Computed values

crystal; system; method; remark; result
hydroxylated monoclinic (-111) HfO2 with surface densities of 2.3 × 10¹⁴ cm⁻² terminal OH, 2.3 × 10¹⁴ cm⁻² bridging OH and 2.3 × 10¹⁴ cm⁻² H2O; "surface Hf atom (bonded to 6 O, and to N of the adsorbate; 1.9 Å below the adsorbate-free surface's top heavy atom) beside the adsorbed product of the step O-H* + Sn(NMe2)4 → O-Sn(NMe2)3* + HNMe2, coverage 0.76 per nm²"; HSE06 ΔSCF on r2SCAN+rVV10 geometries; "its lab check passed, but had no case like this; the product may have lower forms; less sure for a transition metal in a compound"; Hf 4f7/2 core-level shift with respect to the substrate line 0.12 eV
silanol-terminated SiO2 (α-cristobalite, (101) face) with 4.9 single ≡Si–OH sites per nm²; "Hf atom (in C2H3Cl2HfO2; bonded to 2 O and 2 Cl, and to 2 O of the surface) of the adsorbed product of the step O-HfCl3* + AcOH → O-HfCl2(OAc)* + HCl (earlier: HfCl4 binds at O-H and loses Cl as HCl), coverage 0.61 per nm²"; r2SCAN ΔSCF on r2SCAN+rVV10 geometries; "not checked against measurements; the product may have lower forms; less sure for a transition metal in a compound"; "Hf 4f7/2 core-level shift with respect to Hf bound to 4 Cl atoms in gaseous HfCl4 -1.02 eV; initial-state term of ΔEB(Hf 4f7/2) relative to Hf attached to 4 Cl in HfCl4 gas -0.46 eV; Hf 4f7/2 BE shift due to final-state effects, referenced to Hf with 4 bonded Cl neighbors in HfCl4 vapor -0.56 eV"
bare zinc-blende ZnS(110); Hf atom (bonded to 4 Cl, and to 2 S and Zn of the surface) of intact adsorbed HfCl4, coverage 0.82 per nm²; HSE06 ΔSCF on r2SCAN+rVV10 geometries; "not checked against measurements; less sure, as electrons probably drifted into a level that the hole pulls down; less sure for a transition metal in a compound"; Hf 4f7/2 core-level shift with respect to Hf bound to 4 Cl atoms in gaseous HfCl4 -1.47 eV
a-Si2N2O carrying 1.7 NH2, 3.4 OH and 3.4 NH groups per square nanometre; Hf atom (bonded to 4 N, and to O of the surface) of intact adsorbed Hf(NMe2)4, coverage 0.85 per nm²; r2SCAN ΔSCF on r2SCAN+rVV10 geometries; "not checked against measurements; one small patch, and a learned potential made the glass; the surface is metastable, as it has a lower form; less sure for a transition metal in a compound"; "Hf 4f7/2 core-level binding energy shift relative to hafnium bonded to 4 nitrogen atoms in gas-phase tetrakis(dimethylamido)hafnium 0.07 eV; initial-state contribution to the Hf 4f7/2 core-level shift relative to Hf bonded to 4 N in gaseous Hf(NMe2)4 0.87 eV; final-state term of the Hf 4f7/2 CLS (total minus initial-state part) relative to Hf bonded to 4 N in gaseous TDMAH -0.80 eV"
clean Al(111) surface; Hf atom (bonded to 4 N, and to 2 Al of the surface) of intact adsorbed Hf(NEtMe)4, coverage 0.69 per nm²; PBEsol ΔSCF on r2SCAN+rVV10 geometries; "not checked against measurements; less sure for a transition metal in a compound"; core-level Hf 4f7/2 binding-energy shift (relative to Hf bonded to 4 N in gaseous Hf(NEtMe)4, after adding the adsorbate-free surface's work function) -0.09 eV
GaN(10-10), with one F on each top Ga and one H on each top N; "Hf atom (in Cl4Hf; bonded to 4 Cl, and to 2 F of the surface) of reacted HfCl4 (turned into Cl4FHf (with F from the slab, on F and Ga)), coverage 1.01 per nm²"; PBEsol ΔSCF on r2SCAN+rVV10 geometries; "not checked against measurements; other products may be lower; less sure for a transition metal in a compound"; Hf 4f7/2 core-level shift with respect to Hf bound to 4 Cl atoms in gaseous HfCl4 -1.30 eV